Simulation summary

1. KH (Fm$\bar{3}$m): GGA-PBE electron band mass 0.52 m_0